DFT results

crystal & space group & functional & result \\
\hline
ordered PdSn0.25Si0.75 & No. 6 & r²SCAN & EFG tensor eigenvalue Vzz for Sn -9.10 ×10²¹ V/m²; electric field gradient asymmetry η at the tin nucleus 0.12 \\
Sr3IrIn3Ge2 & P-62m & r²SCAN & EFG tensor eigenvalue Vzz for Sr -1.73 ×10²¹ V/m²; electric field gradient asymmetry η at the strontium nucleus 0.94; Sr NQCC (absolute value) 12.8 MHz; highest ν_NQR(Sr) 1.96 MHz; EFG tensor eigenvalue Vzz for In -10.2 ×10²¹ V/m²; electric field gradient asymmetry η at the indium nucleus 0.37 \\
Na2PbInBr5 (sodium lead indium bromide) & No. 36 & r2SCAN+rVV10 & EFG tensor eigenvalue Vzz for Pb -6.02 ×10²¹ V/m²; electric field gradient asymmetry η at the lead nucleus 0.33; EFG tensor eigenvalue Vzz for In 4.49 ×10²¹ V/m²; electric field gradient asymmetry η at the indium nucleus 0.73; In NQCC (absolute value) 83.7 MHz; highest ν_NQR(In) 13.3 MHz \\
PdSb2 (palladium antimonide) & No. 58 & r²SCAN & EFG tensor eigenvalue Vzz for Pd -0.21 ×10²¹ V/m²; electric field gradient asymmetry η at the palladium nucleus 0.73; Pd NQCC (absolute value) 3.39 MHz; highest ν_NQR(Pd) 0.938 MHz; EFG tensor eigenvalue Vzz for Sb 7.12 ×10²¹ V/m²; electric field gradient asymmetry η at the antimony nucleus 0.03 \\
AuGeS & No. 38 & r²SCAN & EFG tensor eigenvalue Vzz for Ge 7.65 ×10²¹ V/m²; electric field gradient asymmetry η at the germanium nucleus 0.82; Ge NQCC (absolute value) 36.2 MHz; highest ν_NQR(Ge) 5.70 MHz; EFG tensor eigenvalue Vzz for S -7.37 ×10²¹ V/m²; electric field gradient asymmetry η at the sulfur nucleus 0.48 \\
Rb2ThSnTe4 & P2/m & r2SCAN+rVV10 & EFG tensor eigenvalue Vzz for Th -13.7 ×10²¹ V/m²; electric field gradient asymmetry η at the thorium nucleus 0.63; Th NQCC (absolute value) 1032 MHz; highest ν_NQR(Th) 290 MHz; EFG tensor eigenvalue Vzz for Sn 3.48 ×10²¹ V/m²; electric field gradient asymmetry η at the tin nucleus 0.01 \\
PuH2Br6 & No. 15 & r2SCAN+rVV10 & EFG tensor eigenvalue Vzz for H 1.84 ×10²¹ V/m²; electric field gradient asymmetry η at the hydrogen nucleus 0.01; H NQCC (absolute value) 0.127 MHz; highest ν_NQR(H) 0.096 MHz \\
intermetallic GaAlBi & No. 11 & r²SCAN & EFG tensor eigenvalue Vzz for Ga 5.65 ×10²¹ V/m²; electric field gradient asymmetry η at the gallium nucleus 0.24; Ga NQCC (absolute value) 23.4 MHz; highest ν_NQR(Ga) 11.8 MHz; EFG tensor eigenvalue Vzz for Al 1.48 ×10²¹ V/m²; electric field gradient asymmetry η at the aluminum nucleus 0.02 \\
Fr2AcAgCl6 (francium actinium silver chloride) & No. 225 & r2SCAN+rVV10 & EFG tensor eigenvalue Vzz for Fr 0.00 ×10²¹ V/m²; EFG tensor eigenvalue Vzz for Ag 0.00 ×10²¹ V/m²; EFG tensor eigenvalue Vzz for Ac 0.00 ×10²¹ V/m²; EFG tensor eigenvalue Vzz for Cl 3.40 ×10²¹ V/m²; electric field gradient asymmetry η at the chlorine nucleus 0.00; Cl NQCC (absolute value) 6.71 MHz \\
RbTlB2Br8 & R-3 & r2SCAN+rVV10 & EFG tensor eigenvalue Vzz for Rb 0.28 ×10²¹ V/m²; electric field gradient asymmetry η at the rubidium nucleus 0.00; Rb NQCC (absolute value) 0.919 MHz; highest ν_NQR(Rb) 0.460 MHz; EFG tensor eigenvalue Vzz for Tl -7.60 ×10²¹ V/m²; electric field gradient asymmetry η at the thallium nucleus 0.00 \\
Hf3Cu2Ga4 & C2/m & r²SCAN & EFG tensor eigenvalue Vzz for Cu 1.21 ×10²¹ V/m²; electric field gradient asymmetry η at the copper nucleus 0.17; Cu NQCC (absolute value) 6.45 MHz; highest ν_NQR(Cu) 3.24 MHz \\
AgZr3S6 & R-3 & r²SCAN & EFG tensor eigenvalue Vzz for Ag -0.40 ×10²¹ V/m²; electric field gradient asymmetry η at the silver nucleus 0.00; EFG tensor eigenvalue Vzz for S 2.74 ×10²¹ V/m²; electric field gradient asymmetry η at the sulfur nucleus 0.18; S NQCC (absolute value) 4.60 MHz; highest ν_NQR(S) 2.31 MHz \\